Computed values

Calculations on reacted CF3COOH (split into C2F3O2 (on Hf) and H (on O)) on clean (-111) face of HfO<sub>2</sub> in the monoclinic phase (adsorbed at an areal density of 0.76/nm²) with r2SCAN on r2SCAN+rVV10 geometries (remark: other products may be lower) yield an E<sub>vac</sub>(with adsorbate) − E<sub>vac</sub>(without adsorbate) of 0.15 eV.